Formula, Symmetry, Theory, Enthalpy of formation [eV/atom]
ScBN₂, "R3m, #160", DFT (PBE), -0.7
Cd₃CTe, "Pmmm, #47", DFT (PBE), 0.5